Calculated properties

A surface Ga atom (bonded to 3 N, and to Cl of the adsorbate; 0.1 Å below the adsorbate-free surface's top heavy atom) beside intact adsorbed SiMe3Cl on pristine GaN(101̄0) (1.01 nm⁻² coverage) was studied in r2SCAN ΔSCF on r2SCAN+rVV10 geometries (remark: its lab check passed, but had no case like this; its calibration, in a metal, may not carry over; at best metastable, as a reacted form is lower), where its BE(Ga 2p3/2) relative to E_vac of the surface prior to adsorption (single-line experimental calibration) equals 1122.14 eV.
Within PBEsol ΔSCF on r2SCAN+rVV10 geometries, a surface Ga atom (bonded to 3 O, and to C of the adsorbate; 0.1 Å above the adsorbate-free surface's top heavy atom) beside intact adsorbed acetylacetone (enol) on bare (010) face of beta-Ga₂O₃ (0.73 nm⁻² coverage) (remark: its lab check passed, but had no case like this; the surface is metastable, as it has a lower form; its calibration, in a metal, may not carry over; at best metastable, as a reacted form is lower; a bond of the surface opens) is found to have a BE(Ga 2p3/2) relative to E_vac of the surface prior to adsorption (single-line experimental calibration) of 1122.61 eV.